r²SCAN+rVV10 gives adsorbed CHF3 on clean In0.5Ga0.5As(110) (associative (non-dissociative) adsorption at 0.69 nm⁻²) (remark: the alloy is an ordered stand-in) a minimum F-In distance between adsorbate F and surface In of 2.69 Å, a largest C-F bond length change, adsorbed minus free molecule of 0.032 Å and a largest C-H bond length change, adsorbed minus free molecule of 0.000 Å.